First-principles data

A neutral antimony monovacancy (V_Sb) (8-fold site) in magnesium lanthanum antimonide (MgLaSb₂) [No. 129] (64-atom cell) was studied in r2SCAN meta-GGA, where its density of states within about 0.4 eV of the Fermi energy equals 0.466 states/eV per atom.
A (110)-oriented slab of Ba₅Mg₄Ga intermetallic (about 9 Å thick ({110} on the underlying cubic axes), with Al for the outermost Ga) was studied in HSE06 hybrid DFT, where its WF equals 2.56 eV.